crystal	symmetry	theory	remark	ΔE$_f$ [eV/atom]
AgTaNbMo$_3$	#35	HSE06	-	0.15
AgCu$_5$	#155	LDA	doubtful: it includes the strain energy of another functional's geometry	0.10
V$_2$MoRu	#225	r2SCAN	-	-0.31
TiNbW₂N₄	Amm2	PBEsol	-	-1.05
Cs$_2$Al$_2$N$_2$S	#12	LDA	-	-1.02
Al$_2$Ga$_2$NAs$_3$	#8	HSE06	-	-0.43
ordered Zn$_{0.8}$Cd$_{0.2}$S	#119	PET-OMAD-S (machine-learned potential)	-	-0.78
IrPt$_2$Ni	#47	RPA@r²SCAN	doubtful: it includes the strain energy of another functional's geometry	0.00